a-InGaZnO (In:Ga:Zn = 3:1:1), O atom (bonded to 3 In and 1 Zn; 3.28 Å from the defect) at interstitial H (charge +1; as a hydroxyl; nearest metals In at 2.5 Å, Zn at 2.6 Å, In at 2.8 Å, In at 2.8 Å and Zn at 2.8 Å) by r²SCAN (remark: such values missed their lab check; a learned potential made the glass; includes a lasting rearrangement of the glass) → ¹⁷O quadrupolar coupling constant C_Q 1.87 MHz, asymmetry η_Q of the quadrupole coupling tensor 0.43
a-InGaZnO4 at a low density of 5.24 g/cm³, O atom (bonded to 2 Ga and 1 Zn; 2.47 Å from the defect) at interstitial H (charge +1; as a hydroxyl; nearest metals Ga at 2.3 Å, Zn at 2.6 Å, In at 2.6 Å, Zn at 3.1 Å and Zn at 3.4 Å) by r²SCAN (remark: such values missed their lab check; a learned potential made the glass) → ¹⁷O quadrupolar coupling constant C_Q 4.07 MHz, asymmetry η_Q of the quadrupole coupling tensor 0.40